DFT results

trigonal Ga5AlP6 (space group P3m1, trigonal) by DFT-PBEsol => hole effective mass (harmonic mean over directions) 0.229 m0
tetragonal Hf2Pd3AlCl2 (space group I-4m2, tetragonal) by PBE+D3(BJ) => D_calc 8.122 g/cm³, nearest-neighbor distance averaged over all atoms 2.578 Å, unit-cell parameter a 3.441 Å, lattice constant c 26.73 Å, mean distance between the hafnium site and the 6 closest atoms 2.681 Å
CuHgCl4 (space group P-4m2) by PBEsol+D3(BJ) (remark: doubtful: it includes the strain energy of another functional's geometry) => E_form -0.56 eV atom⁻¹
monoclinic Cu2InAlO4 (space group P2/m, monoclinic) by DFT-r2SCAN => atomic volume 11.8 Å^3/atom
hexagonal Co4NiGe (space group P-6m2, hexagonal), 2.5 GPa by DFT-PBEsol => magnetic moment per atom 0.86 Bohr magnetons per atom
monoclinic Ge4SeTe3 (space group C2/m, monoclinic) by DFT-r2SCAN (remark: doubtful: the gap is so narrow that the bands may be inverted) => conduction-band effective mass 0.04 m0
cubic KLaSnRuO6 (space group F-43m, cubic) by vdW-DF-cx (remark: doubtful: it includes the strain energy of another functional's geometry) => E_form -1.97 eV atom⁻¹
trigonal ScBN2 (space group P3m1, trigonal) by r²SCANh => calculated E_g (direct) 3.164 eV
trigonal Hf2TiO6 (space group P-3m1, trigonal) by DFT-PBEsol => E_form -3.27 eV atom⁻¹
NbMoN2 (space group P-6m2), at 5 GPa by DFT-PBEsol => atomic volume 10.0 Å^3/atom
tetragonal SrLaScO4 (space group I4mm, tetragonal) by MACE-MPA-0 (machine-learned potential) => atomic volume 14.8 Å^3/atom
In4ScYAs5N (space group P3m1) by DFT-PBEsol => atomic volume 26.5 Å^3/atom